| Crystal | Case | Functional | Remark | Result |
|---|---|---|---|---|
| amorphous Ga2O3 | Ga atom (bonded to 4 O; 4.00 Å from the defect) at an O vacancy (charge 0; the missing O was bonded to 3 Ga; nearest metals Ga at 1.2 Å, Ga at 1.9 Å, Ga at 2.5 Å, Ga at 3.3 Å and Ga at 3.4 Å) | HSE06 on r2SCAN geometries | such values missed their lab check; a learned potential made the glass; includes a lasting rearrangement of the glass | nuclear quadrupole coupling constant C_Q of ⁷¹Ga -20.1 MHz |
| amorphous In-Ga oxide (In:Ga = 3:1) | Ga atom (bonded to 5 O; 3.35 Å from the defect) at an O vacancy (charge 0; the missing O was bonded to 3 In and 1 Ga; nearest metals Ga at 1.5 Å, In at 1.8 Å, In at 2.4 Å, In at 3.3 Å and Ga at 3.3 Å) | HSE06 on r2SCAN geometries | such values missed their lab check; a learned potential made the glass | nuclear quadrupole coupling constant C_Q of ⁷¹Ga 14.3 MHz |
| a-InGaZnO4 (cooling rate 3 K/ps) | Ga atom (bonded to 4 O at 1.80 to 1.89 Å), defect-free quenched configuration #1 | r2SCAN with semicore states | such values missed their lab check; a learned potential made the glass | nuclear quadrupole coupling constant C_Q of ⁷¹Ga -28.8 MHz |
| amorphous In-Ga-Zn oxide (In:Ga:Zn = 1:2:1) | Ga atom (bonded to 4 O; 2.38 Å from the defect) at interstitial H (charge +1; as a hydroxyl; nearest metals Ga at 2.4 Å, Ga at 2.4 Å, Zn at 2.4 Å, Ga at 2.7 Å and Zn at 2.8 Å) | HSE06 on r2SCAN geometries | such values missed their lab check; a learned potential made the glass | nuclear quadrupole coupling constant C_Q of ⁷¹Ga 20.5 MHz |
| amorphous Ga-Zn oxide (Ga:Zn = 5:1) | Ga atom (bonded to 5 O at 1.86 to 2.10 Å), defect-free, quenched sample 2 | r²SCAN | such values missed their lab check; a learned potential made the glass | nuclear quadrupole coupling constant C_Q of ⁷¹Ga -16.1 MHz; asymmetry ηQ of the quadrupole coupling tensor 0.54 |
| amorphous multicomponent oxide with In, Ga and Zn cations in a mole ratio of 4:1:1 | Ga atom (bonded to 4 O; 3.29 Å from the defect) at interstitial H (charge -1; as H on metal; nearest metals In at 1.8 Å, In at 1.9 Å, Zn at 3.1 Å, In at 3.3 Å and Ga at 3.3 Å) | r²SCAN | such values missed their lab check; a learned potential made the glass; usually not the lowest form at this charge | nuclear quadrupole coupling constant C_Q of ⁷¹Ga -11.1 MHz; asymmetry ηQ of the quadrupole coupling tensor 0.41 |
| amorphous GaZnO_x (Ga/Zn = 1/1) | Ga atom (with a share of the trapped electrons; neighbours O at 1.84, 1.85 and 1.98 Å; nearest metal Ga at 2.51 Å; 1.45 Å from the defect) at an O vacancy (charge 0; the missing O was bonded to 2 Ga and 2 Zn; nearest metals Ga at 1.4 Å, Ga at 1.6 Å, Zn at 2.3 Å, Zn at 2.8 Å and Zn at 2.9 Å) | HSE06 on r2SCAN geometries | such values missed their lab check; a learned potential made the glass | nuclear quadrupole coupling constant C_Q of ⁷¹Ga 20.4 MHz; asymmetry ηQ of the quadrupole coupling tensor 0.59 |
| amorphous InGaO_x (In/Ga = 1/1) | Ga atom (bonded to 6 O; 3.63 Å from the defect) at interstitial H (charge +1; as a hydroxyl; nearest metals Ga at 2.3 Å, Ga at 2.3 Å, Ga at 2.5 Å, Ga at 2.9 Å and In at 3.2 Å) | HSE06 on r2SCAN geometries | such values missed their lab check; a learned potential made the glass | nuclear quadrupole coupling constant C_Q of ⁷¹Ga 12.9 MHz |
| amorphous In-Ga-Zn oxide (In:Ga:Zn = 3:1:1) | Ga atom (bonded to 5 O; 3.81 Å from the defect) at an O vacancy holding one H (charge -1; as H on metal; the missing O was bonded to 2 In and 2 Zn; nearest metals Ga at 1.6 Å, In at 1.6 Å, Zn at 2.1 Å, Ga at 3.2 Å and Zn at 3.4 Å) | LAK on r2SCAN geometries | such values missed their lab check; a learned potential made the glass; it may ionize in a larger cell; metals trap two of the electrons, and in HSE06 such forms are almost never as stable as charge +1 | nuclear quadrupole coupling constant C_Q of ⁷¹Ga 13.4 MHz |
| amorphous InGaO_x (In/Ga = 1/5) | Ga atom (bonded to 4 O; 2.76 Å from the defect) at an O vacancy holding one H (charge +1; as H on metal; the missing O was bonded to 3 Ga; nearest metals Ga at 1.8 Å, Ga at 2.2 Å, Ga at 2.3 Å, Ga at 2.8 Å and Ga at 3.4 Å) | HSE06 on r2SCAN geometries | such values missed their lab check; a learned potential made the glass | nuclear quadrupole coupling constant C_Q of ⁷¹Ga 22.0 MHz |
| amorphous multicomponent oxide with In, Ga and Zn cations in a mole ratio of 2:1:2 | Ga atom (bonded to 4 O at 1.82 to 1.88 Å) (the higher in coupling of 2 such), defect-free quenched configuration #1 | HSE06 on r2SCAN geometries | such values missed their lab check; a learned potential made the glass | nuclear quadrupole coupling constant C_Q of ⁷¹Ga -12.1 MHz |
| amorphous multicomponent oxide with In, Ga and Zn cations in a mole ratio of 1:3:2 | Ga atom (bonded to 5 O at 1.85 to 2.10 Å), defect-free quenched configuration #4 | LAK on r2SCAN geometries | such values missed their lab check; a learned potential made the glass | nuclear quadrupole coupling constant C_Q of ⁷¹Ga -17.1 MHz |
| amorphous multicomponent oxide with In, Ga and Zn cations in a mole ratio of 2:1:1 | Ga atom (bonded to 4 O at 1.80 to 1.93 Å) (the higher in coupling of 2 such), defect-free quenched configuration #6 | r2SCAN with semicore states | such values missed their lab check; a learned potential made the glass | nuclear quadrupole coupling constant C_Q of ⁷¹Ga 26.8 MHz |
| amorphous multicomponent oxide with In, Ga and Zn cations in a mole ratio of 1:1:4 | Ga atom (neighbours O at 1.83, 1.84 and 1.84 Å; H at 1.65 Å; nearest metal Zn at 2.88 Å; 1.65 Å from the defect) at an O vacancy holding one H (charge -1; as H on metal; the missing O was bonded to 1 Ga and 2 Zn; nearest metals Ga at 1.9 Å, Zn at 2.0 Å, Zn at 2.5 Å, Zn at 3.5 Å and Zn at 3.6 Å) | HSE06 on r2SCAN geometries | such values missed their lab check; a learned potential made the glass; metals trap two of the electrons, and in HSE06 such forms are almost never as stable as charge +1; includes a lasting rearrangement of the glass | nuclear quadrupole coupling constant C_Q of ⁷¹Ga 13.0 MHz; asymmetry ηQ of the quadrupole coupling tensor 0.82 |
| amorphous In-Ga-Zn oxide (In:Ga:Zn = 2:2:1) | Ga atom (bonded to 5 O at 1.87 to 1.96 Å), defect-free, quenched sample 1 | r2SCAN with semicore states | such values missed their lab check; a learned potential made the glass | nuclear quadrupole coupling constant C_Q of ⁷¹Ga 21.4 MHz |
| amorphous InGaO_x (In/Ga = 2/1) | Ga atom (bonded to 4 O at 1.82 to 1.90 Å), defect-free quenched configuration #1 | HSE06 on r2SCAN geometries | such values missed their lab check; a learned potential made the glass | nuclear quadrupole coupling constant C_Q of ⁷¹Ga 16.6 MHz |
| amorphous InGaO_x (In/Ga = 1/2) | Ga atom (bonded to 6 O; to 5 O without the defect; 3.92 Å from the defect) at interstitial H (charge -1; as a hydroxyl; nearest metals Ga at 2.5 Å, In at 2.6 Å, Ga at 2.7 Å, In at 2.7 Å and In at 3.5 Å) | r²SCAN | such values missed their lab check; a learned potential made the glass; metals trap two of the electrons, and in HSE06 such forms are almost never as stable as charge +1; includes a lasting rearrangement of the glass | nuclear quadrupole coupling constant C_Q of ⁷¹Ga 16.4 MHz; asymmetry ηQ of the quadrupole coupling tensor 0.50 |
| amorphous GaZnO_x (Ga/Zn = 1/5) | Ga atom (bonded to 4 O; to 5 O without the defect; 2.40 Å from the defect) at an O vacancy (charge +2; the missing O was bonded to 1 Ga and 3 Zn; nearest metals Zn at 2.1 Å, Zn at 2.2 Å, Zn at 2.3 Å, Ga at 2.4 Å and Zn at 3.5 Å) | r²SCAN | such values missed their lab check; a learned potential made the glass; includes a lasting rearrangement of the glass; the sign means little, as η is near 1 | nuclear quadrupole coupling constant C_Q of ⁷¹Ga 12.7 MHz; asymmetry ηQ of the quadrupole coupling tensor 0.91 |
| amorphous In-Ga-Zn oxide (In:Ga:Zn = 1:1:2) | Ga atom (bonded to 4 O; 3.40 Å from the defect) at an O vacancy (charge +2; the missing O was bonded to 1 In and 2 Ga; nearest metals In at 2.2 Å, Ga at 3.0 Å, Ga at 3.0 Å, Zn at 3.1 Å and Ga at 3.4 Å) | LAK on r2SCAN geometries | such values missed their lab check; a learned potential made the glass | nuclear quadrupole coupling constant C_Q of ⁷¹Ga 6.1 MHz |
| amorphous Ga-Zn oxide (Ga:Zn = 1:2) | Ga atom (bonded to 4 O; 3.35 Å from the defect) at interstitial H (charge -1; as a hydroxyl; nearest metals Ga at 2.4 Å, Zn at 2.5 Å, Zn at 2.5 Å, Zn at 2.6 Å and Zn at 3.0 Å) | LAK on r2SCAN geometries | such values missed their lab check; a learned potential made the glass; it may ionize in a larger cell; metals trap two of the electrons, and in HSE06 such forms are almost never as stable as charge +1; the sign means little, as η is near 1 | nuclear quadrupole coupling constant C_Q of ⁷¹Ga -11.7 MHz |
| amorphous GaZnO_x (Ga/Zn = 2/1) | Ga atom (bonded to 4 O at 1.86 to 1.89 Å), defect-free quenched configuration #1 | r2SCAN with semicore states | such values missed their lab check; a learned potential made the glass | nuclear quadrupole coupling constant C_Q of ⁷¹Ga -15.1 MHz |
| amorphous multicomponent oxide with In, Ga and Zn cations in a mole ratio of 2:1:3 | Ga atom (bonded to 4 O at 1.80 to 1.86 Å), defect-free quenched configuration #1 | LAK on r2SCAN geometries | such values missed their lab check; a learned potential made the glass | nuclear quadrupole coupling constant C_Q of ⁷¹Ga -10.8 MHz |